Simulation summary

The reaction MeSH → CH3S* + H* (by C-H scission; MeSH = methanethiol) on pristine Mo(110) (1.12 nm² supercell) was studied in r2SCAN+rVV10 (remark: this method missed its lab check on barriers), where its activation barrier (from the adsorbed state) equals 0.73 eV and its transition-state energy (relative to the separated reactants) equals -1.07 eV.
Within r2SCAN+rVV10, the ligand transfer Cl* + Si(CH3)3(NMe2) → NMe2* + SiCl(CH3)3, which hands NMe2 to a top Ni atom (originally bonded to 5 Cl) on (10-14) surface of NiCl2 (1.44 nm² surface cell) (remark: this method missed its lab check on barriers; its electronic state is in doubt) is found to have an activation barrier (from the adsorbed state) of 2.00 eV, a transition-state energy (relative to the separated reactants) of 0.80 eV and a reverse barrier (from the adsorbed products) of 0.32 eV.